When the coherent twin boundary with (111) as the twin plane in InP in F-43m (rotation twin, with 2×10²⁰ conduction electrons per cubic centimetre) is calculated with r²SCAN, the excess volume per unit fault area, ΔV/A is 0.005 angstrom.
We ran ωB97M-V//ωB97X-D3(BJ) on the gas-phase silylation Ni(CH2CHCH2)Cp + SiH4 → Ni(CH2CHCH2)(SiH3) + CpH and found that its κ_Eckart (highest TS, 100 °C) is 1, its κ_Eckart (highest TS, 200 °C) is 1, its κ_Eckart (highest TS, 300 °C) is 1 and its κ_Eckart (highest TS, 400 °C) is 1.